Computed values

We ran HSE06@PBE on the (11-20) surface of K2Be2AsP [P-6m2] (3.8 Å film) and found that its calculated E_gap is 2.22 eV. We ran PET-OMat-S (machine-learned potential) on a sheet of Sn3GeTe3SSe4 (remark: doubtful: the cell and its end members may not have kept one structure) and found that its E_mix (reference: Sn3GeS4Se4 and Sn3GeTe4Se4 sheets of the same type) is 1.605 meV atom⁻¹.